[r²SCAN molecular dynamics] p(2×2)-reconstructed Si(100) slab (initially adsorbate-free, tilted dimers) with Br added at a surface density of 6.8 nm⁻², recoil ejection of SiBr from the surface, 1.18 nm² cell, 0 K, one simulation of a 16.57 eV kick along the outward normal to the whole SiBr unit, which is anchored by 3 Si-Si bonds and whose Si sits 2.10 Å below the top atom: gain in potential energy (at 81.56 fs) = 8.53 eV, gain in potential energy (at 95.44 fs) = 9.16 eV, gain in potential energy (at 107.73 fs) = 9.35 eV, gain in potential energy (at 122.6 fs) = 9.19 eV
[r²SCAN molecular dynamics] p(2×2)-reconstructed Ge(100) slab (initially adsorbate-free, tilted dimers) with F added at a surface density of 12.5 nm⁻², recoil ejection of GeF from the surface, GeF launched outward along the surface normal as a whole with 5.754 eV, one trajectory, 2 Ge-Ge and 2 Ge-F bonds to the substrate, Ge 1.73 Å under the highest atom, 1.28 nm² surface cell, 0 K: gain in potential energy (at 15.71 fs) = 0.99 eV, gain in potential energy (at 33.33 fs) = 2.38 eV, gain in potential energy (at 52.95 fs) = 2.70 eV, gain in potential energy (at 75.83 fs) = 2.83 eV, gain in potential energy (at 98.71 fs) = 3.01 eV, gain in potential energy (at 121.6 fs) = 3.26 eV